Computed values

| compound | space group | system | functional | result |
|---|---|---|---|---|
| Sr2ZrTiO6 | I4/m | at 2 GPa | DFT-PBE | change in volume -1.251 % |
| Sr2Cl2BrI | R3m | +2.4% biaxial strain in the (0001) plane | HSE06@PBE | theoretical band gap 5.3 eV |